Calculated properties

formula & space group & system & theory & remark & result \\
\hline
reaction Ru(dmpd)2* → Ru(CH3C(CH2)CHC(CH2)CH2)(dmpd)* + H* on Ru(10-15) precovered with 5.9 O per nm² & - & 1.69 nm² cell, dmpd: 2,4-dimethylpentadienyl & rev-vdW-DF2 & this method missed its lab check on clean surfaces' barriers; the layer rearranges into a higher form than its reference, and a lower one may exist; the search may have missed a lower arrangement of the layer; it binds differently on the clean surface & transition-state destabilisation relative to the clean surface, both energies referenced to the gas (positive = less stable) 1.76 eV \\
the gas-phase ion-pair formation e⁻ + NbCl5(NH3) → NbCl5⁻ + NH3⁺ + e⁻ & - & - & CCSD(T)//ωB97X-D3(BJ) & not checked against measurements & thermochemical reaction threshold ΔE(0 K) 8.02 eV \\
orthorhombic Sb2Se3 & Pnma & W on Sb's site, on the 4c site with 5 Se neighbours at a mean 2.84 Å & DD-RSH-CAM & this charge state isn't settled & shortest W–Se bond length, q = -1 2.57 angstrom; Δr(W) from the lattice site, q = -1 0.39 angstrom; shortest W–Se bond length, q = -2 2.57 angstrom; Δr(W) from the lattice site, q = -2 0.27 angstrom \\
a bilayer of PtSSe (S-Pt-Se from the bottom) in AbC BaC stacking & - & sites lettered from the bottom, anions in capitals & r²SCAN+rVV10 & - & interlayer distance between facing atomic planes 2.919 angstrom; rigid-layer shear (C) mode frequency 18.6 cm⁻¹; layer-breathing phonon frequency with the layers treated as rigid 27.3 cm⁻¹ \\
O/Al(111) at a coverage of 14.5 atoms/nm² & - & recoil ejection of Al from the surface, outward kick perpendicular to the surface on the Al atom (9 Al-Al plus 3 Al-O surface bonds, 0.72 Å below the top atom), 0.83 nm² supercell at 0 K, one trajectory after 10.19 eV recoil & r²SCAN molecular dynamics & - & restoring force F acting on the recoiling Al atom at 53.35 fs 1.60 eV/Å; restoring force F acting on the recoiling Al atom at 64.4 fs 1.87 eV/Å; restoring force F acting on the recoiling Al atom at 81 fs 1.22 eV/Å; restoring force F acting on the recoiling Al atom at 102 fs 0.36 eV/Å \\
monoclinic zirconium dioxide & - & Ca-F pair (Ca$_\text{Zr}$–F$_\text{O}$), charge 0, spin 1/2, on the O site with 3 Zr at a mean 2.09 Å, about C1 symmetry, nucleus: Zr with 7 O at 2.05 to 2.30 Å, 4.03 Å from the atom with the most spin & r²SCAN on HSE06 geometries & this charge is never the stable one; the isotropic part lacks core polarization; in a test radical the isotropic part was over 25% off the all-electron value & ⁹¹Zr dipolar hyperfine term T (A∥ = a$_{iso}$ + 2T) -4.28 MHz \\
5-layer WS$_2$ in the AbA-BcB-CbC-AcA-CbC stacking order & - & stacking listed bottom to top, anions in uppercase & rev-vdW-DF2 & not checked against measurements; this method probably binds layers somewhat too strongly & E$_b$ per interface 22.63 meV/Å^2 \\
amorphous oxide with a metal composition of In:Ga:Zn = 3:2:1 & - & O atom (bonded to 2 In and 1 Ga; 2.98 Å from the defect) at interstitial H (charge -1; as H on metal; nearest metals In at 1.8 Å, Ga at 2.4 Å, Ga at 2.9 Å, In at 2.9 Å and Zn at 3.0 Å) & DFT-r2SCAN & such values missed their lab check; a learned potential made the glass; usually not the lowest form at this charge & ¹⁷O quadrupolar coupling constant C_Q 5.43 MHz; electric field gradient asymmetry parameter 0.82 \\
an extra S atom in amorphous Ti35Al15N50 & - & in one cell, at the most stable site, with nearby atoms Ti 2.35, Ti 2.39, Ti 2.45, Ti 2.50, Al 2.54, Ti 2.60 Å away, without zero-point energy & RPBE on rescaled r²SCAN geometries & not checked against measurements; a site's energy may be too low, if the glass itself settled; a most stable site has a host atom moved to another place, and a lower one may have been missed; a learned potential made the glass & ΔE$_{sol}$ per atom from triplet S$_2$(g) at the lowest-energy site -2.26 eV \\
a single Ta adatom on Co(0001) under 1.5% of biaxial compression & - & - & RPBE & not checked against measurements & ΔE$_{hop}$, easy direction 0.263 eV \\
InGaZnO4 (R3m) with Re on 11.1% of the Zn sites (1.4×10²¹ cm⁻³) & - & crystal with Ga and Zn in separate layers, periodic array of neutral dopants, at the undoped r2SCAN lattice, site symmetry 1, no spin-orbit coupling & HSE06 on r²SCAN geometries & this method missed its lab check; another form is close in energy, and other methods may prefer it & Fermi level relative to the valence band maximum 4.320 eV; increase in the optical gap ΔE$_g$,opt 1.323 eV; electron optical effective mass 0.463 m0; unscreened plasma frequency 2.01 eV \\
amorphous oxide with a metal composition of In:Ga:Zn = 2:1:1 & - & O atom (bonded to 3 In and 1 Ga; 3.90 Å from the defect) at interstitial H (charge -1; as a hydroxyl; nearest metals Ga at 2.4 Å, In at 2.5 Å, Ga at 2.7 Å, Zn at 2.7 Å and In at 2.7 Å) & LAK on r²SCAN geometries & such values missed their lab check; a learned potential made the glass; metals trap two of the electrons, and in HSE06 such forms are almost never as stable as charge +1; includes a lasting rearrangement of the glass & ¹⁷O quadrupolar coupling constant C_Q 1.42 MHz \\
one He atom on free-standing monolayer h-BN with a 13-atom hole (the three rings about one B) whose 9 rim atoms each carry one H & - & - & RPBE-D3(0) on r²SCAN+rVV10 geometries & r2SCAN+rVV10 missed its lab check on the few such cases measured & energy of the physisorbed state relative to the separated adsorbate and surface -0.048 eV \\
SiCl$_4$* → SiCl$_3$* + Cl* on Si-terminated NiSi$_2$(111) with 13.0 Si/nm² preadsorbed & - & surface cell area 1.15 nm² & rev-vdW-DF2 & the saddle is mainly another motion than the bond's breaking & Si–Cl distance in the transition state, breaking bond 2.15 angstrom; ν‡ (magnitude of the imaginary frequency, fixed slab) 32 cm⁻¹; Bader charge on the adsorbate in the transition state (net) -0.43 e; ZPE correction to the forward barrier -0.03 eV \\
HF$_2$⁻-mediated Sc–O bond scission in the Sc$_2$O$_3$ model cluster Sc(OH)F(H$_2$O)-OSc(OH)$_2$(H$_2$O) in water & - & 3 additional explicit water molecules, 1 M etchant, pathway in which the metal first binds the incoming group & ωB97M-V/SMD//B3LYP-D4 & this method missed its lab check; the change with temperature is unreliable; the metal has fewer neighbors than in many solids, so may react far more easily than its film; the metal may hold too few waters; ωB97M-V's barriers on metals are below measured ones; forms with a further bridge, which can be much lower, were left out & lg(k/s⁻¹) per bond from Eyring theory at 80 °C and c(etchant) = 1 mol/L 5.0 \\
4H-SiC & P63mc & Ag on Si's site, 4H polytype, charge -1, spin 1, on the hexagonal site of Si, about C3v symmetry & DD-PBE0 on HSE06 geometries & - & sum of Ag atomic spin populations 0.35 electrons; sum of C atomic spin populations 1.50 electrons; sum of Si atomic spin populations 0.15 electrons \\
gaseous C6HF5 & - & name: pentafluorobenzene & G0W0@ωB97X-D3(BJ)//ωB97X-D3(BJ) & - & electron binding energy of occupied level 7, numbered downward from the highest with degenerate levels taken together 16.2 eV; electron binding energy of occupied level 8, numbered downward from the highest with degenerate levels taken together 16.7 eV; electron binding energy of occupied level 9, numbered downward from the highest with degenerate levels taken together 16.8 eV; electron binding energy of occupied level 10, numbered downward from the highest with degenerate levels taken together 17.4 eV; electron binding energy of occupied level 11, numbered downward from the highest with degenerate levels taken together 18.0 eV; electron binding energy of occupied level 12, numbered downward from the highest with degenerate levels taken together 18.1 eV \\
Zn2SnO4 (P4122) with Hf on 6.25% of the Zn sites (1.5×10²¹ cm⁻³) & - & periodic array of neutral dopants, site beside 6 O, at the undoped r2SCAN lattice, site symmetry 2, no spin-orbit coupling & DFT-r2SCAN & the same calculation in HSE06 missed its lab check; another form is close in energy, and other methods may prefer it & calculated E$_g$(doped) − E$_g$(undoped), taken between host-like band edges 0.001 eV \\
monolayer PtSe2 on a polar monolayer of α-In2Se3-type Al2Se3 & - & 1×1 on 1×1 cells, the polar layer strained to fit, the polar layer's dipole towards PtSe2, which lies on its fourfold side & rev-vdW-DF2 with spin-orbit coupling & not checked against measurements & vacuum-aligned VBM at Γ (upper-side vacuum) -4.857 eV; proportion of the valence-band-edge state localised in layer 1 from the bottom 100 %; proportion of the valence-band-edge state localised in layer 2 from the bottom 0.00 %; conduction band edge position E$_c$ relative to the upper vacuum level, at 0.44 of the way from the zone center to M -4.522 eV; layer-projected weight of the conduction band minimum (CBM) on layer 1 from the bottom 3 %; layer-projected weight of the conduction band minimum (CBM) on layer 2 from the bottom 97 % \\
cubic gallium arsenide & - & As-O pair (As$_\text{Ga}$–O$_\text{As}$), charge 0, spin 1/2, about C3v symmetry, nucleus: Ga with 4 As at 2.45 to 2.49 Å, 6.82 Å from the atom with the most spin, mean of 6 alike & DD-PBE0 on HSE06 geometries & this charge is never the stable one; the cell is far too small for this state & N↑ − N↓ in the atom's Voronoi cell 0.014 electrons \\
the reaction Ni(CH2CHCH2)(Cp)* → Ni(CH2CHCH2)* + (Cp)* on Al/Ni-terminated NiAl(110) precovered with 4.3 C2H5 per nm² & - & 0.94 nm² cell & optB88-vdW//rev-vdW-DF2 & the same calculation in rev-vdW-DF2 missed its lab check on clean surfaces' barriers; the layer rearranges into a higher form than its reference, and a lower one may exist; a lower path, on which other bonds change too, may exist; a lower path may have been missed; only an estimate, as no saddle converged & barrier height from the adsorbed reactant to the transition state 2.58 eV; transition-state energy referenced to the vapour-phase reactant 2.14 eV \\
CH$_3$CH(CH$_2$)CH$_3$ detachment on Al/Ru-terminated RuAl(110) (Al(CH$_3$CH(CH$_2$)CH$_3$)(acac) → Al(acac) + CH$_3$CH(CH$_2$)CH$_3$, all species adsorbed) & - & acac: acetylacetonate & harmonic transition-state theory on RPBE//rev-vdW-DF2 & - & log10(k$_f$/s⁻¹) at 200 °C 8.2; log10(k$_f$/s⁻¹) at 300 °C 9.3; log10(k$_f$/s⁻¹) at 400 °C 10.1; log₁₀(k_−1/s⁻¹), reverse step, per site with θ = 1 for each reacting adsorbate, T = 300 °C 1.4 \\
monoclinic hafnia & P2$_1$/c, no. 14 & Y-H pair (Y$_\text{Hf}$–H$_\text{i}$), charge -1, spin 1/2, about C1 symmetry, nucleus: Hf with 7 O at 2.04 to 2.26 Å, 5.64 Å from the atom with the most spin & r²SCAN on HSE06 geometries & hardly checked against measurements for such a metal; this charge is never the stable one; the orbital term is left out, and may be large; the isotropic part lacks core polarization & ¹⁷⁷Hf Fermi contact hyperfine interaction 14.8 MHz; ¹⁷⁷Hf anisotropic hyperfine parameter b (A∥ = a + 2b) -0.39 MHz \\
the gas-phase abstraction MoHCp(CO)3 + Cl → MoCp(CO)3 + HCl & - & - & PBE0-D3(BJ)//ωB97X-D3(BJ) & the same calculation in ωB97M-V missed its lab check on transition metals' reaction enthalpies & Δ$_r$H(298 K) -144.7 kJ/mol \\
reconstructed F/NH-containing amorphous Si$_3$N$_4$ with 5.2 nm⁻² of N each substituted by 3 F & - & reaction N(surface) + 3 HF(g) → 3 F(surface) + NH3(g), 1.16 nm² surface cell & RPBE//r²SCAN+rVV10 & not checked against measurements; a rebuilt layer, which a real surface needn't reach; its edge-sharing tetrahedra may be unusually reactive; one patch of a glass that a learned potential made & average reaction energy from zero to this coverage -3.08 eV; mean energy of reaction for raising the coverage from 3.4 per nm² to this value -2.81 eV \\
a free-standing (111) film of 6 cation layers cut from monoclinic (P21/c) HfO2 & - & bare, doped with 1 Si for Hf per 49 Å² cell, dopants in the outermost cation layer & r²SCAN+rVV10 & not checked against measurements & layer-resolved mean bond-vector change on doping, cation layer 1 from the dopant side 0.60 angstrom; layer-resolved mean bond-vector change on doping, cation layer 2 from the dopant side 0.14 angstrom; layer-resolved mean bond-vector change on doping, cation layer 3 from the dopant side 0.05 angstrom; layer-resolved mean bond-vector change on doping, cation layer 4 from the dopant side 0.03 angstrom; layer-resolved mean bond-vector change on doping, cation layer 5 from the dopant side 0.01 angstrom; layer-resolved mean bond-vector change on doping, cation layer 6 from the dopant side 0.01 angstrom \\
gallium phosphide (GaP) & F$\bar{4}$3m, no. 216 & Li interstitial at the P core of the perfect 60° dislocation, Burgers vector 1/2⟨110⟩, line along ⟨110⟩, glide plane (111), core structure: glide set, with a 5/7 ring and a single period, one defect per 15.4 Å of line & DFT-r2SCAN & this method missed its lab check in Si; includes the potential of a charged line, which depends on the cell & binding energy to the dislocation (positive = attractive) at a Fermi level 0.38 eV above the VBM 0.78 eV; binding energy to the dislocation (positive = attractive) at a Fermi level 1.11 eV above the VBM 0.78 eV \\
amorphous Ni54Al36N10 & - & melt-quenched, begun with parallel moments & LDA on PBEsol geometries & a learned potential made the glass & electronic DOS N(ε$_F$) per atom 0.54 states/(eV atom) \\
zircon (ZrSiO$_4$) & - & F-Y pair (F$_\text{O}$–Y$_\text{Zr}$), charge 0, atom: O with 1 Si at 1.61 Å, 1 Zr at 2.20 Å and 1 Y at 2.22 Å, 2.2 Å from the defect & r²SCAN ΔSCF & such values missed their lab check & O 1s XPS chemical shift relative to the defect-free host -0.33 eV; initial-state term of ΔE$_B$(O 1s) (defective minus perfect crystal) -0.45 eV; final-state contribution to the O 1s core-level shift relative to the perfect crystal 0.12 eV \\
reaction AlH3(N(CH3)3)* → AlH2(N(CH3)3)* + H* on Al-terminated D023-ZrAl3(110) & - & - & r²SCAN+rVV10//rev-vdW-DF2 & the same calculation in rev-vdW-DF2 missed its lab check; only an estimate, as no saddle converged & barrier height from the adsorbed reactant to the transition state 0.08 eV; transition-state energy referenced to the vapour-phase reactant -1.85 eV \\
Langmuir–Hinshelwood step Al(CH$_3$)$_3$* + MoO$_2$I$_2$* → Al(CH$_3$)$_3$I* + MoO$_2$I* on Mo(111) & - & - & RPBE//rev-vdW-DF2 & a bond is so stretched that an adsorbate may be little more than its pieces; the barrier may be far too high, as the path may not begin at the reactant's lowest pose; only an estimate, as no saddle converged; further bonds break past the saddle & transition-state energy relative to the separately adsorbed reactants 3.20 eV \\
solid Sm(diglyme)(hfac)3 & - & molecular crystal, P21/c, Z = 4 (primitive cell), ordered model of the disordered structure & rev-vdW-DF2 & - & density 2.024 g/cm^3; unit-cell length along the unique axis 15.537 angstrom \\